Computed values

Calculations on the gas-phase dissociative electron attachment e⁻ + EtCOOH → C2H5⁻ + HOCO (parent molecule: propionic acid) with B2GP-PLYP-D3(BJ)//ωB97X-D3(BJ) (remark: not checked against measurements) yield a 0 K thermochemical limit for the reaction of 4.26 eV.

With RPBE on rescaled r2SCAN geometries, we obtain for one oxygen atom introduced into the amorphous Ru37Ta37N26 structure (one cell, deepest site, neighbors: Ta (2.05 Å), Ta (2.15 Å), Ta (2.17 Å), ZPE excluded) (remark: not checked against measurements; a learned potential made the glass) a solution energy E_s per dissolved atom at the energetically preferred site, from O2 gas (spin S = 1) of -3.11 eV.

With rev-vdW-DF2, we obtain for adsorbed (CH3)3Ga on a bare NiAl(110) surface (coverage 1.08 per nm², reacted: split into GaC2H6 (on Ni) and CH3 (on Al and Ni), 1 Ga-C bond opened) a min. d(Ga–Ni), adsorbate Ga to surface Ni of 2.55 angstrom.

Calculations on solid Ti(C6H6NO)2(NMe2)2 (C6H6NO has SMILES Cc1cccc([O-])n1) (molecular crystal in the P-1 structure, primitive cell of 2 formula units) with r2SCAN+rVV10//rev-vdW-DF2 (remark: the same calculation in rev-vdW-DF2 missed its lab check on differences between like compounds) yield a static energy of sublimation ΔE_sub, phonons and molecular vibrations excluded of 135.4 kJ mol⁻¹ and an enthalpy of sublimation at 298 K, estimated as the static sublimation energy minus 2RT of 130.4 kJ mol⁻¹.

Calculations on the band of the antisymmetric deformation of SiH3 bonded to Si (2 modes per cell) at the reacting site after the step SiH4(g) → SiH3* + H* (at two neighbouring top atoms (bare Si and bare Si)) on Si(111) surface with all other sites capped by H (simulation cell of 1.2 nm²) with rev-vdW-DF2 (remark: the product may have lower forms) yield an intensity-weighted mean harmonic frequency of 905 cm-1.

Calculations on the elementary step NHNH* + * → NHN* + H* on Rh(111) with harmonic transition-state theory on optB88-vdW//rev-vdW-DF2 (remark: the same calculation in rev-vdW-DF2 missed its lab check on barriers) yield a decadic logarithm of the forward rate coefficient in s⁻¹ at 200 °C of 5.5, a decadic logarithm of the forward rate coefficient in s⁻¹ at 300 °C of 6.8, a decadic logarithm of the forward rate coefficient in s⁻¹ at 400 °C of 7.8, a base-10 logarithm of the per-site reverse rate constant in s⁻¹ at 300 °C and unit coverages of 4.0 and a log10 of the reactive sticking coefficient at 300 °C of 0.0.

Calculations on an N atom (in a molecule with no bond to the surface; bonded to 2 H and C; accepting an H bond from O, donating an H bond to O) of intact adsorbed BuNH2 on α-cristobalite SiO2(101) with 4.9 single silanols per nm² (coverage 0.61 per nm²) with r2SCAN ΔSCF on r2SCAN+rVV10 geometries (remark: its lab check passed, but had no case like this) yield a N 1s binding energy (referenced to the vacuum level of the adsorbate-free surface, calibrated to one measured line) of 405.33 eV.

Calculations on the (F_O–H_i) defect complex in α-alumina (R-3c, No. 167) (charge -1, spin 1/2, about C1 symmetry, nucleus: Al with 6 O at 1.79 to 2.00 Å, 3.22 Å from the atom with the most spin) with r2SCAN on HSE06 geometries (remark: this charge is never the stable one) yield a ²⁷Al quadrupolar coupling constant of -6.22 MHz and an atomic spin population (Voronoi partitioning) of 0.010 electrons.